DFT results

formula & symmetry & case & functional & remark & result \\
\hline
YHBrI & P63mc & sheet, 4 layers & r2SCAN+rVV10 & doubtful & electron affinity 2.55 eV \\
Pt2CuCa7O12 & C2 & - & PBEsol+DMFT & - & largest lasting moment of a d shell in the paramagnet 0.858 μB; largest instantaneous moment of a d shell 0.943 μB \\
VPdS2 & P-6m2 & neutral Pd vacancy, 36-atom cell & OFR2 & - & density of states within about 0.4 eV of the Fermi level 0.655 states/eV per atom \\
Hf4TiN5 & I4/m & (110) surface, 19.9 Å film & HSE06 & - & calculated band gap 0.00 eV \\
In2Cu3(0001) & P-3m1 & 10.8 Å thick film & PBEsol & - & work function 4.12 eV \\
Al3Ga3Y2 & R-3m & neutral Al-on-Ga antisite (Al_Ga), vs. pure elements, 32 atoms/cell & r2SCAN & - & formation energy 0.12 eV \\
NbWS3Se & - & Bi substituting for Se in a sheet, 1 in 6 & r2SCAN+SOC & - & density of states within about 0.4 eV of the Fermi level 0.383 states/eV per atom \\
Y2CI2 & P-3m1 & nanosheet, 3-layer & HSE06+D3 & - & electron affinity 4.44 eV \\
Al4GaPSb4(100) & Imm2 & 8.5 Å thick film & PET-MAD-S 1.6 (machine-learned potential) & - & surface energy 0.63 J/m² \\
Sc2S3 & C2/c & (010) surface, 16.3 Å film & PBEsol & - & surface energy 0.54 J/m² \\
Al5P2As3 & C2 & - & PBEsol & - & hole mass (harmonic mean over directions) 0.281 m_e; shear modulus (Hill average) 41.93 GPa; Young's modulus (Hill average) 106.7 GPa; Poisson's ratio (Hill average) 0.272; Vickers hardness (empirical estimate) 6.331 GPa \\
BaLi2SiTe4 & I-42m & - & HSE06 & - & calculated widest gap near the Fermi level 1.414 eV; calculated gap between filled and empty levels 1.414 eV \\
FeSr4SbO8 & Cmmm & As-on-O substitution (As_O) (next to 1 Fe), on 1 of 16 sublattice sites & GW (G0W0@r2SCAN) & not the ground state & calculated widest gap near the Fermi level 2.068 eV; calculated gap between filled and empty levels 2.068 eV \\
Y8BTe4Se3 & R-3m & - & PBEsol & - & density of states within about 0.4 eV of the Fermi level 0.353 states/eV per atom \\
AlZnTi2(110) & P4/mmm & 7.9 Å thick film & HSE06 & - & calculated band gap 0.00 eV \\
Hg2CuBS4 & I-4 & - & PET-OMAD-S (machine-learned potential) & without LO-TO splitting & highest zone-center phonon 610 cm⁻¹ \\